DFT results

Crystal & Space group & System & Method & Remark & Result \\
\hline
Sr$_{4}$OCl$_{6}$ & P6$_{3}$mc & neutral chlorine vacancy (VCl) (4-fold site), 44-atom supercell, referenced to the pure elements & PBEsol & - & E$_{form}$ 4.51 eV \\
Hf2TiS5Se & Cm & - & rVV10 & doubtful & electron effective mass 0.72 m₀ \\
Y3PSe2 & - & (10-10) film, about 14 Å thick ({211} on the underlying cubic axes), with La for the outermost Y & HISS & - & calculated E$_{gap}$ 0.00 eV \\
Cr$_{5}$Rh & P4/mmm & cobalt incorporated on the chromium sublattice (CoCr) (13-fold site), 1 out of 20 & r²SCAN+rVV10 & doubtful & electronic DOS in a window of about ±0.4 eV centered on the Fermi energy 0.610 states/eV per atom; spin polarization P close to the Fermi level 64.89 %; M$_{tot}$ per cell 11.82 μB; highest spin moment of any atom 2.783 μB \\
Ta5Pd & P4/mmm & (101) surface, 12.4 Å film & TM & doubtful: it includes the strain energy of another functional's geometry & surface energy σ 2.98 J m⁻² \\
Hf$_{2}$Zr$_{2}$N$_{3}$ & Cm & sulfur incorporated on the nitrogen sublattice (SN) (site 3 of 6), 1 out of 18 & HSE06 & - & electronic DOS in a window of about ±0.4 eV centered on the Fermi energy 0.356 states/eV per atom \\
CrNi$_{3}$ & P4/mmm & neutral chromium antisite on the nickel site (CrNi) (next to 12 Ni), 36-atom supercell, Cr-rich conditions & r²SCAN & doubtful & E$_{form}$ -1.55 eV \\
ordered PbSn$_{2}$S$_{1.5}$Se$_{1.5}$ & P3m1 & aluminum incorporated on the tin sublattice (AlSn) (site 4 of 4), 1 out of 12 & r²SCAN & - & length of lattice vector a 4.207 Å; c 20.71 Å; doped-site bond distance d$_{avg}$, averaged over the 6 nearest neighbours 2.659 Å; change in average atomic volume -0.105 % \\
NbVFe$_{2}$(1 1 0) slab & P4/mmm & 5.9 Å thin film & PBEsol & doubtful & net magnetic moment μ 0.34 μB per atom \\
AuSnAs & C2 & (100) surface, 6.7 Å film & MACE-MPA-0 (machine-learned potential) & - & surface energy σ 0.34 J m⁻² \\
La$_{2}$CoIr$_{3}$ & R$\bar{3}$m & - & PBEsol & - & longitudinal wave speed c$_{L}$ in a polycrystal 4.267 km/s; isotropic aggregate V$_{S}$ 2.058 km/s; θ$_{D}$ from the mean sound velocity 264.0 K \\
Cd$_{7}$S$_{4}$Se$_{3}$ & R3 & - & HSE06 & - & calculated largest spacing between adjacent energy levels near the Fermi level 0.713 eV; calculated occupied-unoccupied gap 0.713 eV \\